Simulation summary

* Si (space group Fd-3m, cubic), Zr interstitial at the 30° Shockley partial dislocation, Burgers vector 1/6⟨112⟩, line along ⟨110⟩, glide plane (111), core structure: glide set, with its core atoms paired along the line, one defect per 15.4 Å of line: DFT-r2SCAN nearest-neighbor distance of Zr in bulk, q = +1 2.52 angstrom, Lowdin charge of Zr, bulk defect in charge state +1 0.15 e, local magnetic moment of Zr in the bulk host, charge state +1 (Hirshfeld partitioning) 0.88 μB